Simulation summary

Crystal; Symmetry; System; Theory; Remark; Transverse orbital magnetoresistance Δρ/ρ at Bλ = 100 T nm (averaged over three axes) [%]; Transverse orbital magnetoresistance Δρ/ρ at Bλ = 1000 T nm (averaged over three axes) [%]; Orbital magnetoresistance with field parallel to current (average of three axes, B times mean free path = 100 T nm) [%]; Orbital magnetoresistance with field parallel to current (average of three axes, B times mean free path = 1000 T nm) [%]
HfNiGe; Pnma; r2SCAN structure, axes b < a < c; HSE06 + Boltzmann transport with a constant mean free path; "not checked against measurements; its Fermi surface is small, so slight doping could change this greatly"; 4.1; 170; 0.84; 11
MgPd5P; P4/mmm; r2SCAN structure; PBEsol + Boltzmann transport with a constant mean free path; not checked against measurements; 1.4; 36; 0.41; 9.2
HfGeTe; P4/nmm; r2SCAN structure; HSE06 + Boltzmann transport with a constant mean free path; not checked against measurements; 3.6; 110; 3.1; 57
hexagonal La-Pd-Cd compound LaPdCd; P6̄2m; r²SCAN geometry; r2SCAN + Boltzmann transport with a constant mean free path; not checked against measurements; 3.2; 68; 1.6; 28
HfGa; Pbcm; r2SCAN structure, axes c < b < a; LAK + Boltzmann transport with a constant mean free path; not checked against measurements; 2.4; 62; 1.1; 17
orthorhombic Zr-Pt compound ZrPt; Cmcm; r2SCAN-relaxed structure, a < c < b; LAK + Boltzmann transport with a constant mean free path; "not checked against measurements; the lattice has imaginary phonons at 295 K in one or more functionals"; 1.7; 37; 0.72; 13
Y2Ni12P7; P-6; r2SCAN structure; LAK + Boltzmann transport with a constant mean free path; not checked against measurements; 2.3; 79; 1.1; 22
rhombohedral La-Pt compound La₃Pt₂; R3̄; r²SCAN geometry; r2SCAN + Boltzmann transport with a constant mean free path; not checked against measurements; 6.7; 130; 4.0; 62